formula	space group	method	density [g/cm³]	energy above competing phases [meV/atom]	cohesive energy [eV/atom]	states at Fermi level [per eV per atom]
TiMoPt2	Pmma, no. 51	DFT (r2SCAN)	14.53	51	6.11	0.53